First-principles data

r2SCAN+rVV10 run on polar orthorhombic ZrO2 (No. 29) with 3.12% of the anions replaced by N and 1.56% of the O sites vacant to balance charge, (001) film, biaxial misfit strain -2%, Zr32O61N2 computational cell finished: average Bader charge per O atom = -1.34 e, average Bader charge per N atom = -1.69 e
r2SCAN+rVV10 run on t-phase (P42/nmc) ZrO2 with Y and Ge dopants on 12.5% and 6.25% of the cation sites and compensating vacancies on 3.12% of the O sublattice, fully relaxed, single Zr26Y4Ge2O62 SQS finished: average Bader charge per O atom = -1.35 e